monoclinic HfO2 (space group P21/c), P_O, O site in a shell of 3 Hf, mean radius 2.08 Å, charge states +7 and +6 with net moments of 0 μB and 1 μB respectively; DD-r2SCAN (remark: it has rearranged away from the named sites; one charge is never the lowest (negative U); an unsure charge correction; such values missed their lab check); vertical emission energy for radiative electron capture at charge state +7 1.69 eV; E_opt (vertical), electron photoionization to the conduction band from charge +6 5.75 eV